## bare C54-TiSi2(001), Cl atom (in Cl4W; bonded to W, and to Ti of the surface; one of 4 alike) of reacted WCl5 (split into Cl4W (on Si and Ti) and Cl (on Ti)), coverage 0.64 per nm²
PBEsol ΔSCF on r2SCAN+rVV10 geometries results
remark: not checked against measurements; the thin slab distorts; the surface is metastable, as it has a lower form; other products may be lower
BE(Cl 2p3/2) + Φ(adsorbate-free surface) − BE(Cl 2p3/2, Cl bonded to H in HCl gas): -4.57 eV

## amorphous multicomponent oxide with In, Ga and Zn cations in a mole ratio of 3:2:1, In atom (neighbours O at 2.08, 2.10, 2.15, 2.15 and 2.18 Å; nearest metal Ga at 3.05 Å; 4.96 Å from the defect) at an O vacancy holding one H (charge 0; as H on metal; the missing O was bonded to 1 In, 1 Ga and 2 Zn; nearest metals Zn at 1.9 Å, Ga at 1.9 Å, Zn at 2.4 Å, In at 2.4 Å and Ga at 2.6 Å)
r2SCAN results
remark: not checked against measurements; a learned potential made the glass; this method's Ga and In couplings were 30 to 70% too small in two measured radicals; the isotropic part lacks core polarization; this form is never the stable one in HSE06
isotropic ¹¹⁵In HFCC: 26.6 MHz
principal value of A(¹¹⁵In) with the smallest magnitude: 24.6 MHz
intermediate-magnitude principal value of the ¹¹⁵In hyperfine tensor: 25.3 MHz
largest-magnitude principal value of the ¹¹⁵In hyperfine tensor: 29.9 MHz

## alpha-Al2O3, substitutional Hf on the Al site neighboring substitutional Si on the Al site, charge -1, spin 1/2, about C3 symmetry, nucleus: Al with 6 O at 1.78 to 1.99 Å, 3.0 Å from the atom with the most spin, mean of 3 alike
r2SCAN on HSE06 geometries results
remark: this charge is never the stable one
²⁷Al CQ: -5.36 MHz
N↑ − N↓ in the atom's Voronoi cell: 0.003 electrons

## Nb in place of one Al atom in the top plane of the Al-terminated θ-CuAl2(001) surface, Nb relaxes off the site
RPBE on rescaled rev-vdW-DF2 geometries results
remark: the same calculation in rev-vdW-DF2 missed its lab check on pure metals
E_f(Nb_Al) with respect to solid Nb and Al: 0.70 eV
segregation energy relative to the equivalent site 4.7 Å below the surface (negative if this site is favored): 0.49 eV

## NiSi(010) (Pnma, b < a and b < c) with 10.6 S atoms per nm² adsorbed on the clean surface, 1.13 nm² supercell
r2SCAN+rVV10 results
remark: a rebuilt layer, which a real surface needn't reach; the starting surface has a lower form
average Bader charge, before surface modification, on surface Si atoms that receive 1 added S: 0.28 e
average Bader charge on surface Si atoms with 1 added S, after surface modification: 1.08 e
avg. length of intact Si–Ni/Si–Si back bonds, before modification, surface Si binding 1 added S: 2.349 Å
bond distance averaged over the intact back bonds from surface Si carrying 1 added S to its Ni and Si neighbors, after modification: 2.343 Å

## amorphous multicomponent oxide with In, Ga and Zn cations in a mole ratio of 2:3:1, O atom (bonded to 1 In and 3 Ga; 3.67 Å from the defect) at an O vacancy (charge +2; the missing O was bonded to 2 In, 1 Ga and 1 Zn; nearest metals In at 2.1 Å, Ga at 2.2 Å, In at 2.3 Å, Zn at 2.6 Å and In at 3.2 Å)
HSE06 on r2SCAN geometries results
remark: such values missed their lab check; a learned potential made the glass
NQCC C_Q for ¹⁷O: 2.11 MHz

## unsupported 6-cation-layer slab model of the (111) surface of cubic fluorite CeO2 (Fm-3m), 1×2 lateral cell (102 Å²), no adsorbates, 1 substitutional Hf at Ce sites, dopants in cation layer 1 from the surface
PBEsol on r2SCAN+rVV10 geometries results
remark: the same calculation in r2SCAN+rVV10 missed its lab check
segregation energy from the film's middle (negative if favorable): 0.174 eV per Hf

## first intermediate in the aqueous cleavage of the Ge-Ge bond of GeH(OH)2-GeH3 (a cluster model of germanium) by water (helped by NH3), 3 further explicit waters, etchant at 1 mol/L, associative path; at this point: adduct
B3LYP-D4/C-PCM results
Ge(central)–Ge(leaving) bond length: 2.441 Å